PBEsol ΔSCF on r²SCAN+rVV10 geometries predicts that a surface Ga atom (bonded to 4 O, and to F of the adsorbate; 0.9 Å below the adsorbate-free surface's top heavy atom) beside reacted XeF2 (split into Xe (on Zn) and 2 × F (on Ga)) on clean a-InGaZnO4 slab (surface coverage 0.86 nm⁻²) (remark: its lab check passed, but had no case like this; one small patch, and a learned potential made the glass; its calibration, in a metal, may not carry over; other products may be lower) has a Ga 2p3/2 core-electron binding energy (CEBE) from the adsorbate-free substrate's vacuum level on a scale anchored to one measured line of 1123.50 eV.